First-principles data

In<sub>2</sub>AlP<sub>3</sub> (space group P3m1) by PBE → volume 24.4 Å³ per atom
NbAg (space group Cmmm) by PET-OMAD-S (machine-learned potential) → volume 16.9 Å³ per atom